{"compound": "monoclinic LaY2Cu3O6", "space_group": "C2/m", "method": "SOGGA", "remark": "doubtful: it includes the strain energy of another functional's geometry", "energy of mixing from YCuO2 and LaCuO2 in the R-3m structure [meV/atom]": 8.178}